Computed values

At the DD-r²SCANH level, ScNa2SbS4 (P2/m, #10) (in the unit cell of Na2ScSbSe4) shows a calculated direct band gap of 2.476 eV.